compound	symmetry	case	theory	remark	surface formation energy [J/m²]
Ga₃InN₂As₂(112̄0) slab	#160	film 5.4 angstroms in thickness	LDA	doubtful: it includes the strain energy of another functional's geometry	0.49
VNbO₅(010) slab	#11	film 9.2 angstroms in thickness	CHGNet 0.3.0 (machine-learned potential)	-	0.43
NiRh₃(100) slab	#139	film 7.4 angstroms in thickness	optPBE-vdW	doubtful: it includes the strain energy of another functional's geometry	2.43
Y4CuIn	P21/m	(010) surface, 10.4 Å film	PET-OMat-S (machine-learned potential)	-	0.98
SnCo₂Ge(001) slab	#14	film 10.7 angstroms in thickness	HSE06	doubtful: it includes the strain energy of another functional's geometry	0.66
Mg2ZnO3	Cmc21	(110) surface, 9.8 Å film	r²SCAN	-	1.37
AgSbSe₃(100) slab	#12	film 13.6 angstroms in thickness	LDA	doubtful: it includes the strain energy of another functional's geometry	0.34
Zn₉Mg₂Ca(100) slab	#12	film 8.5 angstroms in thickness	HSEsol	doubtful: it includes the strain energy of another functional's geometry	1.07
TiAg2	P6/mmm	(10-11) surface, 6.7 Å film	r²SCAN	-	1.30
MoTaN(101) slab	#129	film 5.7 angstroms in thickness	HSE06	doubtful: it includes the strain energy of another functional's geometry	3.63
orthorhombic Cu₃Ge(100) slab	-	film 6.2 angstroms in thickness	PET-OMat-S (machine-learned potential)	-	0.97
Li₅NBr₂(010) slab	#71	film 14.9 angstroms in thickness	MACE-MPA-0 (machine-learned potential)	-	0.29
TlLuPo₂(112̄0) slab	#166	film 6.6 angstroms in thickness	GGA-PBEsol	-	0.56
NiIrSi(001) slab	#129	film 11.9 angstroms in thickness	HSE06	doubtful: it includes the strain energy of another functional's geometry	2.42
Ni₂HfSi₂(100) slab	#129	film 7.4 angstroms in thickness	LDA	doubtful: it includes the strain energy of another functional's geometry	2.38
AlGa₂(001) slab	#123	film 18.4 angstroms in thickness	LDA (VWN)	doubtful: it includes the strain energy of another functional's geometry	0.65